At the DFT (PBEsol) level, orthorhombic MoCoB2 (Pnma) shows a volume of 9.0 Å³/atom.